* Gd2Ge2O7 in Fd-3m, at 300 K: DFT-r2SCAN median heat-carrier MFP 56 nm, median speed of heat-carrying phonons 3.5 km/s, thermal-conductivity-weighted median phonon lifetime 11 ps
* LaZr2F11 in Ibam, holes: r²SCAN + spin-orbit coupling (remark: The holes are so heavy that they may hop rather than move in bands, which the calculation assumes) Seebeck coefficient (1e+18 cm⁻³ doping, 600 K) 815 uV/K, Seebeck coefficient (1e+19 cm⁻³ doping, 600 K) 617 uV/K, Seebeck coefficient (1e+20 cm⁻³ doping, 600 K) 419 uV/K, Seebeck coefficient (1e+21 cm⁻³ doping, 600 K) 224 uV/K